Calculated properties

HfN (Fm-3m, No. 225), free-standing 1.13 nm thick (100) film, thickness of 5 atomic planes
functional: DFT-r2SCAN
density of states at the Fermi level: 0.297 states/(eV atom)

Pt2Al3 (P-3m1, No. 164), free-standing 1.18 nm diameter [2-1-10] nanowire, 29-atom Al17Pt12 repeat unit
functional: PBEsol + non-self-consistent spin-orbit coupling on rescaled r2SCAN geometries
remark: partly reconstructed from the ideal cut
density of states at the Fermi level: 0.346 states/(eV atom)